* amorphous In-Ga-O with In:Ga = 3:1, O atom (bonded to 3 In; 3.91 Å from the defect) at interstitial H (charge -1; as H on metal; nearest metals In at 1.9 Å, In at 2.0 Å, Ga at 2.7 Å, In at 3.2 Å and In at 3.2 Å): HSE06 on r²SCAN geometries (remark: such values missed their lab check; a learned potential made the glass; usually not the lowest form at this charge; includes a lasting rearrangement of the glass) ¹⁷O quadrupolar coupling constant C_Q 4.15 MHz
* amorphous In-Ga-O with In:Ga = 1:2, O atom (bonded to 1 In and 2 Ga at 1.84 to 2.17 Å), defect-free, quenched sample 6: LAK on r²SCAN geometries (remark: such values missed their lab check; a learned potential made the glass) ¹⁷O quadrupolar coupling constant C_Q -5.22 MHz
* amorphous In-Ga-O with In:Ga = 1:1, O atom (bonded to 2 In and 2 Ga; to 1 In and 2 Ga without the defect; 2.59 Å from the defect) at interstitial H (charge -1; as H on metal; nearest metals Ga at 1.6 Å, In at 2.0 Å, Ga at 2.7 Å, In at 2.7 Å and Ga at 3.3 Å): r2SCAN meta-GGA (remark: such values missed their lab check; a learned potential made the glass; usually not the lowest form at this charge) ¹⁷O quadrupolar coupling constant C_Q -2.01 MHz, η$_{Q}$ 0.50
* amorphous phase of In-Ga-Zn-O with 3:2:1 cation stoichiometry, O atom (bonded to 2 In and 1 Ga at 1.85 to 2.19 Å), defect-free, quenched sample 3: r²SCAN with semicore states (remark: such values missed their lab check; a learned potential made the glass) ¹⁷O quadrupolar coupling constant C_Q 3.36 MHz
* amorphous phase of In-Ga-Zn-O with 2:1:3 cation stoichiometry, O atom (bonded to 1 In, 1 Ga and 2 Zn at 1.84 to 2.15 Å), defect-free, quenched sample 7: LAK on r²SCAN geometries (remark: such values missed their lab check; a learned potential made the glass) ¹⁷O quadrupolar coupling constant C_Q -2.31 MHz
* amorphous phase of In-Ga-Zn-O with 2:1:1 cation stoichiometry, O atom (bonded to 3 In and 1 Zn; 2.80 Å from the defect) at an O vacancy with one H 2.6 Å away (charge -1; as H on metal; the missing O was bonded to 3 In; the metals nearest to the vacant site are In at 1.7 Å, In at 1.8 Å, In at 2.3 Å, In at 3.1 Å and Ga at 3.4 Å): HSE06 on r²SCAN geometries (remark: such values missed their lab check; a learned potential made the glass; it may ionize in a larger cell; metals trap two of the electrons, and in HSE06 such forms are almost never as stable as charge +1; the sign means little, as η is near 1) ¹⁷O quadrupolar coupling constant C_Q -1.24 MHz
* amorphous In-Ga oxide (In:Ga = 1:5), O atom (bonded to 3 Ga at 1.86 to 1.88 Å) (the 3rd highest in coupling of 3 such), defect-free, quenched sample 4: LAK on r²SCAN geometries (remark: such values missed their lab check; a learned potential made the glass) ¹⁷O quadrupolar coupling constant C_Q 5.04 MHz
* amorphous In-Zn-O with In:Zn = 1:2, O atom (bonded to 2 In and 2 Zn at 1.90 to 2.26 Å), defect-free, quenched sample 4: LAK on r²SCAN geometries (remark: such values missed their lab check; a learned potential made the glass) ¹⁷O quadrupolar coupling constant C_Q 2.68 MHz
* amorphous phase of In-Ga-Zn-O with 1:1:4 cation stoichiometry, O atom (bonded to 1 Ga and 3 Zn; 3.57 Å from the defect) at interstitial H (charge +1; as a hydroxyl; nearest metals Zn at 2.3 Å, Ga at 2.6 Å, Ga at 2.7 Å, In at 2.9 Å and Zn at 2.9 Å): HSE06 on r²SCAN geometries (remark: such values missed their lab check; a learned potential made the glass; the sign means little, as η is near 1) ¹⁷O quadrupolar coupling constant C_Q 3.53 MHz
* amorphous In-Ga-Zn oxide (In:Ga:Zn = 2:3:1), O atom (bonded to 1 In and 2 Ga; 2.89 Å from the defect) at an O vacancy holding one H (charge +1; as H on metal; the missing O was bonded to 1 In and 2 Ga; nearest metals Ga at 1.6 Å, In at 2.5 Å, Ga at 2.8 Å, Ga at 2.8 Å and In at 3.2 Å): HSE06 on r²SCAN geometries (remark: such values missed their lab check; a learned potential made the glass; includes a lasting rearrangement of the glass) ¹⁷O quadrupolar coupling constant C_Q 4.07 MHz
* amorphous phase of In-Ga-Zn-O with 1:4:1 cation stoichiometry, O atom (bonded to 2 In and 2 Ga at 1.87 to 2.44 Å), defect-free, quenched sample 6: LAK on r²SCAN geometries (remark: such values missed their lab check; a learned potential made the glass) ¹⁷O quadrupolar coupling constant C_Q 2.87 MHz
* amorphous Ga-Zn-O with Ga:Zn = 1:2, O atom (bonded to 1 Ga and 3 Zn; 2.99 Å from the defect) at interstitial H (charge -1; as a hydroxyl; nearest metals Zn at 2.2 Å, Zn at 2.4 Å, Zn at 2.4 Å, Zn at 2.5 Å and Zn at 2.6 Å): r2SCAN meta-GGA (remark: such values missed their lab check; a learned potential made the glass; metals trap two of the electrons, and in HSE06 such forms are almost never as stable as charge +1; includes a lasting rearrangement of the glass) ¹⁷O quadrupolar coupling constant C_Q -2.18 MHz, η$_{Q}$ 0.49
* amorphous phase of In-Ga-Zn-O with 5:1:6 cation stoichiometry, O atom (bonded to 2 In and 2 Zn; 3.67 Å from the defect) at interstitial H (charge -1; as H on metal; nearest metals Zn at 1.7 Å, Zn at 1.9 Å, In at 2.3 Å, Zn at 2.5 Å and Zn at 3.1 Å): LAK on r²SCAN geometries (remark: such values missed their lab check; a learned potential made the glass; usually not the lowest form at this charge; includes a lasting rearrangement of the glass) ¹⁷O quadrupolar coupling constant C_Q 3.06 MHz
* amorphous Ga-Zn-O with Ga:Zn = 2:1, O atom (of a hydroxyl; neighbours Ga at 1.88 Å (which has 4 O), Ga at 1.89 Å (4 O); H at 0.998 Å; 1.0 Å from the defect) at an O vacancy holding two H (charge +2; as one H on metal and a hydroxyl; the missing O was bonded to 2 Ga and 2 Zn; nearest metals Ga at 1.9 Å, Zn at 1.9 Å, Ga at 2.4 Å, Zn at 2.5 Å and Zn at 3.3 Å): r2SCAN meta-GGA (remark: such values missed their lab check; a learned potential made the glass) ¹⁷O quadrupolar coupling constant C_Q 6.15 MHz, η$_{Q}$ 0.76
* amorphous phase of In-Ga-Zn-O with 5:1:3 cation stoichiometry, O atom (bonded to 3 In and 1 Zn; 3.78 Å from the defect) at an O vacancy with one H 3.7 Å away (charge +1; as H on metal; the missing O was bonded to 3 In and 1 Zn; the metals nearest to the vacant site are Zn at 1.6 Å, In at 2.1 Å, In at 2.6 Å, Zn at 3.0 Å and In at 3.0 Å): HSE06 on r²SCAN geometries (remark: such values missed their lab check; a learned potential made the glass) ¹⁷O quadrupolar coupling constant C_Q -1.48 MHz
* amorphous In-Zn-O with In:Zn = 2:1, O atom (bonded to 2 In and 1 Zn; 2.86 Å from the defect) at an O vacancy (charge 0; the missing O was bonded to 3 In and 1 Zn; nearest metals In at 1.6 Å, Zn at 1.8 Å, In at 2.0 Å, In at 2.9 Å and In at 3.7 Å): r2SCAN meta-GGA (remark: such values missed their lab check; a learned potential made the glass; includes a lasting rearrangement of the glass) ¹⁷O quadrupolar coupling constant C_Q 3.80 MHz, η$_{Q}$ 0.41
* amorphous phase of In-Ga-Zn-O with 1:2:1 cation stoichiometry, O atom (bonded to 1 In and 2 Ga; 3.20 Å from the defect) at an O vacancy (charge 0; the missing O was bonded to 1 In and 2 Ga; nearest metals Ga at 1.4 Å, Ga at 1.5 Å, In at 3.3 Å, In at 3.4 Å and Ga at 3.5 Å): HSE06 on r²SCAN geometries (remark: such values missed their lab check; a learned potential made the glass; includes a lasting rearrangement of the glass) ¹⁷O quadrupolar coupling constant C_Q 5.37 MHz
* In$_{2}$O$_{3}$ in the amorphous phase, O atom (neighbours In at 2.05 Å (which has 4 O), In at 2.14 Å (4 O), In at 2.24 Å (6 O), In at 2.51 Å (6 O); 1.92 Å from the defect) at an O vacancy with one H 3.8 Å away (charge -1; as H on metal; the missing O was bonded to 3 In; the metals nearest to the vacant site are In at 1.8 Å, In at 1.9 Å, In at 2.2 Å, In at 3.5 Å and In at 3.5 Å): r2SCAN meta-GGA (remark: such values missed their lab check; a learned potential made the glass; it may ionize in a larger cell; metals trap two of the electrons, and in HSE06 such forms are almost never as stable as charge +1) ¹⁷O quadrupolar coupling constant C_Q 3.90 MHz, η$_{Q}$ 0.33
* Ga$_{2}$O$_{3}$ in the amorphous phase, O atom (bonded to 3 Ga at 1.87 to 1.97 Å), defect-free, quenched sample 8: r²SCAN with semicore states (remark: such values missed their lab check; a learned potential made the glass) ¹⁷O quadrupolar coupling constant C_Q 5.64 MHz
* amorphous Ga-Zn oxide (Ga:Zn = 5:1), O atom (bonded to 3 Ga; 2.62 Å from the defect) at interstitial H (charge -1; as H on metal; nearest metals Ga at 1.5 Å, Ga at 2.5 Å, Ga at 2.8 Å, Ga at 2.9 Å and Ga at 2.9 Å): r2SCAN meta-GGA (remark: such values missed their lab check; a learned potential made the glass; usually not the lowest form at this charge; includes a lasting rearrangement of the glass) ¹⁷O quadrupolar coupling constant C_Q 4.13 MHz, η$_{Q}$ 0.05
* amorphous phase of In-Ga-Zn-O with 1:3:6 cation stoichiometry, O atom (bonded to 1 Ga and 3 Zn at 1.83 to 2.41 Å), defect-free, quenched sample 6: LAK on r²SCAN geometries (remark: such values missed their lab check; a learned potential made the glass) ¹⁷O quadrupolar coupling constant C_Q 2.72 MHz
* amorphous In-Ga-Zn oxide (In:Ga:Zn = 4:1:1), O atom (bonded to 3 In and 1 Ga at 1.87 to 2.33 Å), defect-free, quenched sample 6: LAK on r²SCAN geometries (remark: such values missed their lab check; a learned potential made the glass) ¹⁷O quadrupolar coupling constant C_Q 2.62 MHz
* amorphous In-Ga-O with In:Ga = 2:1, O atom (bonded to 2 In and 1 Ga; 2.79 Å from the defect) at an O vacancy (charge 0; the missing O was bonded to 2 In and 1 Ga; nearest metals Ga at 1.5 Å, In at 1.9 Å, In at 2.4 Å, In at 3.2 Å and Ga at 3.3 Å): HSE06 on r²SCAN geometries (remark: such values missed their lab check; a learned potential made the glass) ¹⁷O quadrupolar coupling constant C_Q 5.56 MHz
* amorphous Ga-Zn oxide (Ga:Zn = 1:5), O atom (bonded to 1 Ga and 3 Zn; 3.68 Å from the defect) at interstitial H (charge +1; as a hydroxyl; nearest metals Zn at 2.4 Å, Zn at 2.5 Å, Zn at 2.5 Å, Zn at 2.6 Å and Zn at 2.8 Å): LAK on r²SCAN geometries (remark: such values missed their lab check; a learned potential made the glass; includes a lasting rearrangement of the glass) ¹⁷O quadrupolar coupling constant C_Q 1.69 MHz